{"compound": "neutral Li atom interacting with a neutral Re atom in vacuum", "system": "lowest electronic state found", "method": "scalar-relativistic r2SCAN", "highest occupied orbital eigenvalue ε_H at 1.5 Å [eV]": -4.77, "highest occupied orbital eigenvalue ε_H at 1.6 Å [eV]": -4.53, "highest occupied orbital eigenvalue ε_H at 1.8 Å [eV]": -3.92, "highest occupied orbital eigenvalue ε_H at 2 Å [eV]": -3.40, "highest occupied orbital eigenvalue ε_H at 2.2 Å [eV]": -3.03}
{"compound": "an isolated pair of neutral Mn and Ta atoms", "system": "lowest electronic state found", "method": "scalar-relativistic r2SCAN", "highest occupied orbital eigenvalue ε_H at 0.3 Å [eV]": -5.51, "highest occupied orbital eigenvalue ε_H at 0.35 Å [eV]": -5.52, "highest occupied orbital eigenvalue ε_H at 0.4 Å [eV]": -5.10, "highest occupied orbital eigenvalue ε_H at 0.45 Å [eV]": -3.67, "highest occupied orbital eigenvalue ε_H at 0.5 Å [eV]": -3.52, "highest occupied orbital eigenvalue ε_H at 0.6 Å [eV]": -3.16}
{"compound": "neutral Mo atom interacting with a neutral Ta atom in vacuum", "system": "lowest electronic state found", "method": "scalar-relativistic r2SCAN", "highest occupied orbital eigenvalue ε_H at 0.35 Å [eV]": -4.52, "highest occupied orbital eigenvalue ε_H at 0.4 Å [eV]": -2.93, "highest occupied orbital eigenvalue ε_H at 0.45 Å [eV]": -2.79, "highest occupied orbital eigenvalue ε_H at 0.5 Å [eV]": -1.94, "highest occupied orbital eigenvalue ε_H at 0.6 Å [eV]": -1.93, "highest occupied orbital eigenvalue ε_H at 0.7 Å [eV]": -1.95}
{"compound": "an isolated pair of neutral Al and Ba atoms", "system": "lowest electronic state found", "method": "scalar-relativistic r2SCAN", "highest occupied orbital eigenvalue ε_H at 1.2 Å [eV]": -3.22, "highest occupied orbital eigenvalue ε_H at 1.3 Å [eV]": -3.06, "highest occupied orbital eigenvalue ε_H at 1.4 Å [eV]": -3.06, "highest occupied orbital eigenvalue ε_H at 1.5 Å [eV]": -3.04, "highest occupied orbital eigenvalue ε_H at 1.6 Å [eV]": -3.01, "highest occupied orbital eigenvalue ε_H at 1.8 Å [eV]": -2.86}
{"compound": "neutral Ti atom interacting with a neutral La atom in vacuum", "system": "lowest electronic state found", "method": "scalar-relativistic r2SCAN", "highest occupied orbital eigenvalue ε_H at 2.2 Å [eV]": -3.17}
{"compound": "neutral Ni atom interacting with a neutral Sn atom in vacuum", "system": "lowest electronic state found", "method": "scalar-relativistic r2SCAN", "highest occupied orbital eigenvalue ε_H at 0.3 Å [eV]": -2.62, "highest occupied orbital eigenvalue ε_H at 0.35 Å [eV]": -4.14, "highest occupied orbital eigenvalue ε_H at 0.4 Å [eV]": -6.75, "highest occupied orbital eigenvalue ε_H at 0.45 Å [eV]": -6.40, "highest occupied orbital eigenvalue ε_H at 0.5 Å [eV]": -5.87, "highest occupied orbital eigenvalue ε_H at 0.6 Å [eV]": -5.41}
{"compound": "neutral Se atom interacting with a neutral Sr atom in vacuum", "system": "lowest electronic state found", "method": "scalar-relativistic r2SCAN", "highest occupied orbital eigenvalue ε_H at 2.2 Å [eV]": -4.07, "highest occupied orbital eigenvalue ε_H at 2.4 Å [eV]": -4.20}
{"compound": "neutral Ar atom interacting with a neutral Mn atom in vacuum", "system": "lowest electronic state found", "method": "scalar-relativistic r2SCAN", "highest occupied orbital eigenvalue ε_H at 1.8 Å [eV]": -3.85, "highest occupied orbital eigenvalue ε_H at 2 Å [eV]": -3.76, "highest occupied orbital eigenvalue ε_H at 2.2 Å [eV]": -3.72, "highest occupied orbital eigenvalue ε_H at 2.4 Å [eV]": -3.81, "highest occupied orbital eigenvalue ε_H at 2.6 Å [eV]": -3.95, "highest occupied orbital eigenvalue ε_H at 2.8 Å [eV]": -4.09}
{"compound": "neutral Na atom interacting with a neutral W atom in vacuum", "system": "lowest electronic state found", "method": "scalar-relativistic r2SCAN", "highest occupied orbital eigenvalue ε_H at 0.25 Å [eV]": -4.51, "highest occupied orbital eigenvalue ε_H at 0.3 Å [eV]": -4.91, "highest occupied orbital eigenvalue ε_H at 0.35 Å [eV]": -4.87, "highest occupied orbital eigenvalue ε_H at 0.4 Å [eV]": -4.91, "highest occupied orbital eigenvalue ε_H at 0.45 Å [eV]": -4.89, "highest occupied orbital eigenvalue ε_H at 0.5 Å [eV]": -4.83}
{"compound": "neutral He atom interacting with a neutral Bi atom in vacuum", "system": "lowest electronic state found", "method": "scalar-relativistic r2SCAN", "highest occupied orbital eigenvalue ε_H at 0.35 Å [eV]": -5.93, "highest occupied orbital eigenvalue ε_H at 0.4 Å [eV]": -5.87, "highest occupied orbital eigenvalue ε_H at 0.45 Å [eV]": -5.86, "highest occupied orbital eigenvalue ε_H at 0.5 Å [eV]": -5.85, "highest occupied orbital eigenvalue ε_H at 0.6 Å [eV]": -5.78, "highest occupied orbital eigenvalue ε_H at 0.7 Å [eV]": -5.55}
{"compound": "neutral O atom interacting with a neutral Sr atom in vacuum", "system": "lowest electronic state found", "method": "scalar-relativistic r2SCAN", "highest occupied orbital eigenvalue ε_H at 0.45 Å [eV]": -4.39, "highest occupied orbital eigenvalue ε_H at 0.5 Å [eV]": -2.82, "highest occupied orbital eigenvalue ε_H at 0.6 Å [eV]": -3.65, "highest occupied orbital eigenvalue ε_H at 0.7 Å [eV]": -3.28, "highest occupied orbital eigenvalue ε_H at 0.8 Å [eV]": -2.99, "highest occupied orbital eigenvalue ε_H at 0.9 Å [eV]": -2.84}
{"compound": "neutral As atom interacting with a neutral Sr atom in vacuum", "system": "lowest electronic state found", "method": "scalar-relativistic r2SCAN", "highest occupied orbital eigenvalue ε_H at 0.7 Å [eV]": -4.02, "highest occupied orbital eigenvalue ε_H at 0.8 Å [eV]": -3.48, "highest occupied orbital eigenvalue ε_H at 0.9 Å [eV]": -2.98, "highest occupied orbital eigenvalue ε_H at 1 Å [eV]": -2.48, "highest occupied orbital eigenvalue ε_H at 1.1 Å [eV]": -2.04, "highest occupied orbital eigenvalue ε_H at 1.2 Å [eV]": -2.99}
{"compound": "neutral Be atom interacting with a neutral Na atom in vacuum", "system": "lowest electronic state found", "method": "scalar-relativistic r2SCAN", "highest occupied orbital eigenvalue ε_H at 0.6 Å [eV]": -3.06, "highest occupied orbital eigenvalue ε_H at 0.7 Å [eV]": -2.93, "highest occupied orbital eigenvalue ε_H at 0.8 Å [eV]": -3.12, "highest occupied orbital eigenvalue ε_H at 0.9 Å [eV]": -3.30, "highest occupied orbital eigenvalue ε_H at 1 Å [eV]": -3.45, "highest occupied orbital eigenvalue ε_H at 1.1 Å [eV]": -3.52}
{"compound": "neutral Be atom interacting with a neutral Cr atom in vacuum", "system": "lowest electronic state found", "method": "scalar-relativistic r2SCAN", "highest occupied orbital eigenvalue ε_H at 0.7 Å [eV]": -2.88, "highest occupied orbital eigenvalue ε_H at 0.8 Å [eV]": -3.09, "highest occupied orbital eigenvalue ε_H at 0.9 Å [eV]": -3.37, "highest occupied orbital eigenvalue ε_H at 1 Å [eV]": -3.61, "highest occupied orbital eigenvalue ε_H at 1.1 Å [eV]": -3.86, "highest occupied orbital eigenvalue ε_H at 1.2 Å [eV]": -5.14}
{"compound": "neutral K atom interacting with a neutral Hg atom in vacuum", "system": "lowest electronic state found", "method": "scalar-relativistic r2SCAN", "highest occupied orbital eigenvalue ε_H at 1.3 Å [eV]": -2.71, "highest occupied orbital eigenvalue ε_H at 1.4 Å [eV]": -2.61, "highest occupied orbital eigenvalue ε_H at 1.5 Å [eV]": -2.49, "highest occupied orbital eigenvalue ε_H at 1.6 Å [eV]": -2.37, "highest occupied orbital eigenvalue ε_H at 1.8 Å [eV]": -2.16, "highest occupied orbital eigenvalue ε_H at 2 Å [eV]": -2.00}
{"compound": "an isolated pair of neutral Zn and Lu atoms", "system": "lowest electronic state found", "method": "scalar-relativistic r2SCAN", "highest occupied orbital eigenvalue ε_H at 2.4 Å [eV]": -3.69, "highest occupied orbital eigenvalue ε_H at 2.6 Å [eV]": -3.50, "highest occupied orbital eigenvalue ε_H at 2.8 Å [eV]": -3.34}